Computed values

crystal; symmetry; case; method; remark; lattice thermal conductivity within one 100 nm grain (a) [W/(m K)]; lattice thermal conductivity within one 100 nm grain (b) [W/(m K)]; lattice thermal conductivity within one 100 nm grain (c) [W/(m K)]
K2BeO2; P21/c; at 300 K; r2SCAN; -; 1.2; 0.85; 1.1
PbFCl-type calcium hydride bromide; -; evaluated at temperature T = 300 K; r2SCAN+rVV10; -; 4.0; 4.0; 1.5
CdAs2; Pna21; at 300 K; r2SCAN+rVV10; -; 1.9; 1.8; 2.1
ScCuSeS; C2/m, monoclinic; evaluated at temperature T = 300 K; r2SCAN; -; 1.5; 2.9; 1.5
SrBa2O3; Fddd, orthorhombic; evaluated at temperature T = 300 K; r2SCAN; -; 1.8; 1.7; 1.5
calcium hexaaluminate (CaAl12O19); P63mc, hexagonal; evaluated at temperature T = 600 K; r2SCAN; -; 3.0; 3.0; 2.1
nickel(II) bromide (NiBr2); R-3m, rhombohedral; evaluated at temperature T = 300 K; r2SCAN+U+rVV10; -; 7.7; 7.7; 0.64
Ti2MnNiO6; R3, rhombohedral; evaluated at temperature T = 300 K; r2SCAN+U; -; 5.6; 5.6; 5.0
BeHg2Te3; Cmc21, orthorhombic; evaluated at temperature T = 300 K; r2SCAN+rVV10; -; 0.38; 0.46; 0.50
LiSr2CoN2; P42/mnm; at 300 K; r2SCAN; -; 6.9; 6.9; 4.3
Zr2Pt2InSb; I-42d; at 600 K; r2SCAN; -; 4.3; 4.3; 4.0
InBaIO6; P312, trigonal; evaluated at temperature T = 600 K; r2SCAN; -; 2.0; 2.0; 1.3
PtMn3S8; R-3m, rhombohedral; evaluated at temperature T = 300 K; r2SCAN+rVV10; -; 16; 16; 1.2
ZnAlCrO4; Imma; at 300 K; r2SCAN+U; -; 15; 15; 14
gadolinium chromite (GdCrO3); Pnma, orthorhombic; evaluated at temperature T = 600 K; r2SCAN+U; -; 3.2; 3.2; 3.1
MnBaPF; P4/nmm, tetragonal; evaluated at temperature T = 600 K; r2SCAN; -; 3.0; 3.0; 1.3
V3ZnO8; Iba2, orthorhombic; evaluated at temperature T = 600 K; r2SCAN+U; -; 1.4; 1.4; 1.5
Bi2LaLi3; P-3m1, trigonal; evaluated at temperature T = 600 K; r2SCAN; -; 1.4; 1.4; 0.94
lithium iron silicate (Li2FeSiO4); Pmn21, orthorhombic; evaluated at temperature T = 600 K; r2SCAN+U; -; 5.0; 2.5; 3.0
InSiO3; P-31m, trigonal; evaluated at temperature T = 600 K; r2SCAN; -; 6.8; 6.8; 3.1
Sr2CuO2Cl; R-3m; at 300 K; r2SCAN; -; 3.8; 3.8; 2.9
AuRbS; Cmcm, orthorhombic; evaluated at temperature T = 300 K; r2SCAN+rVV10; -; 1.5; 0.68; 1.2
AsPO4; Pnma; at 300 K; r2SCAN+rVV10; -; 2.0; 5.7; 1.7
tetragonal spinel zinc germanate; -; evaluated at temperature T = 300 K; r2SCAN; -; 4.8; 4.8; 5.3
IrGd2O6; P212121, orthorhombic; evaluated at temperature T = 300 K; r2SCAN; -; 2.4; 2.4; 2.1
Ba3P4; Fdd2, orthorhombic; evaluated at temperature T = 300 K; r2SCAN+rVV10; -; 1.0; 0.84; 1.1
GeNb2O6; Cc, monoclinic; evaluated at temperature T = 300 K; r2SCAN; -; 2.3; 2.9; 3.8
Rb2TiO3; Cmce; at 300 K; r2SCAN; -; 1.7; 0.74; 0.81
Zn2GeS4; I-42m, tetragonal; evaluated at temperature T = 600 K; r2SCAN; -; 2.6; 2.6; 4.4
Zr5Ge4; P41212; at 300 K; r2SCAN; "metallic, and in good metals electrons carry most of the heat; the lattice part leaves out scattering by electrons, so may be too high"; 3.3; 3.3; 2.8
SnGa4Ba4Se12; P-421c, tetragonal; evaluated at temperature T = 300 K; r2SCAN+rVV10; -; 0.59; 0.59; 1.1
SnIn2ZnSb4; I-42m, tetragonal; evaluated at temperature T = 600 K; r2SCAN+rVV10; -; 2.5; 2.5; 2.4